Calculations on (110)-twinned MnP-type NiSi with Si replaced by Mo at the twin boundary (1.47 solute atoms/nm²) with PBEsol (remark: not checked against measurements) yield an E_seg (best site, relative to the matching site in bulk NiSi, negative if bound) of -1.30 eV.